Mg adatom on θ-TaN(0001) with 1 ML NH at the next N sites
functional: r²SCAN+rVV10
remark: this method missed its lab check on metal adatoms; the program warned about an electronic state; the slab's magnetism may be an artefact; an idealized termination
adsorption energy from the free atom (negative if bound): -2.036 eV

lone V adatom on the H-terminated 4H-SiC(0001) surface, one H per top-layer Si
functional: r²SCAN+rVV10
remark: this method missed its lab check on metal adatoms
adsorption energy from the free atom (negative if bound): -1.071 eV

single Ta atom adsorbed on the Ni(111) surface at a biaxial tensile strain of 1.5%
functional: r²SCAN+rVV10
remark: this method missed its lab check on metal adatoms
adsorption energy from the free atom (negative if bound): -6.564 eV

single Co adatom on Cu(111) with Pb in a quarter of its top layer
functional: r²SCAN+rVV10
remark: this method missed its lab check on metal adatoms; the added element's arrangement is assumed
adsorption energy from the free atom (negative if bound): -3.293 eV

Ir_1 on Au(100)
functional: RPBE
remark: the same calculation in r2SCAN+rVV10 missed its lab check on metal adatoms; the adatom is metastable, as it's lower once it enters or rearranges the surface; functionals disagree on its spin
adsorption energy from the free atom (negative if bound): -3.801 eV

single Co atom adsorbed on the Ir(111) surface at a biaxial tensile strain of 3%
functional: GGA-PBEsol
remark: the same calculation in r2SCAN+rVV10 missed its lab check on metal adatoms
adsorption energy from the free atom (negative if bound): -4.992 eV

Ta/Ge(100)-p(2×2) (single adatom, clean surface with buckled dimers)
functional: GGA-PBEsol
remark: the same calculation in r2SCAN+rVV10 missed its lab check on metal adatoms; it lies within the top layers, so is no ordinary adatom
adsorption energy from the free atom (negative if bound): -7.297 eV

a single Pt adatom on Ru(10-10)
functional: r²SCAN+rVV10
remark: this method missed its lab check on metal adatoms; the slab's magnetism may be an artefact
adsorption energy from the free atom (negative if bound): -6.224 eV